a learned potential (on structures that it relaxed and DFT didn't) gives perovskite CaFeO<sub>3</sub> (Pnma) (ion: H, by: interstitial, directions: 3) an E<sub>m</sub> (H_i, 3D, MLIP) of 0.52 eV.
a learned potential (on structures that it relaxed and DFT didn't) gives normal spinel ZnFe<sub>2</sub>O<sub>4</sub> (ion: H, by: interstitial, directions: 3) an E<sub>m</sub> (H_i, 3D, MLIP) of 0.43 eV.
a learned potential (on structures that it relaxed and DFT didn't) gives Ba2TaVO6 (I4/mmm) (ion: H, by: interstitial, directions: 3) an E<sub>m</sub> (H_i, 3D, MLIP) of 0.68 eV.
a learned potential (on structures that it relaxed and DFT didn't) gives calcite-type ScBO<sub>3</sub> (ion: H, by: interstitial, directions: 3) an E<sub>m</sub> (H_i, 3D, MLIP) of 1.220 eV.